DFT results

Within DFT-r2SCAN, TaPtAl in I4mm is found to have a calculated band gap of 0.00 eV.
Ca2PbBr6 in C2/m (-1.2% biaxial strain in the (001) plane) was studied in evGW0@PBEsol, where its calculated band gap equals 5.08 eV.